Calculated properties

SnOSe in Cm | PBEsol | average distance from the O site to its 3 nearest neighbors: 2.164 angstrom